DFT results

With HSE12, we obtain for the (101) surface of VRu3Ge2 (P4/mmm) (8.5 Å film) (remark: doubtful: it includes the strain energy of another functional's geometry) a surface energy γ of 2.7 J m⁻².
Calculations on the (100) surface of Pt2IrMo3 (No. 10) (slab thickness = 14.6 Å) with PBEsol yield a surface energy γ of 2.7 J m⁻².
With vdW-DF-cx, we obtain for the (110) surface of Zn3TiSc2 (No. 123) (slab thickness = 9.1 Å) (remark: doubtful: it includes the strain energy of another functional's geometry) a surface energy γ of 1.7 J m⁻².
With PBEsol, we obtain for the (010) surface of Ti3V2C5 (C2/m) (4.2 Å film) a surface energy γ of 1.9 J m⁻².
With TM, we obtain for the (111) surface of tantalum dihydride (No. 225) (slab thickness = 10.4 Å) a surface energy γ of 1.3 J m⁻².
Calculations on the (11-20) surface of AlCdSbS (No. 160) (slab thickness = 4.3 Å) with PET-OMat-S (machine-learned potential) yield a surface energy γ of 0.3 J m⁻².
Calculations on the (100) surface of Ta3Hf2Si4 (No. 14) (slab thickness = 12.8 Å) with PET-MAD-S 1.6 (machine-learned potential) yield a surface energy γ of 2.0 J m⁻².
With MS-B86bl, we obtain for the (10-10) surface of LaRuZn (P-62m) (18.0 Å film) (remark: doubtful: it includes the strain energy of another functional's geometry) a surface energy γ of 1.1 J m⁻².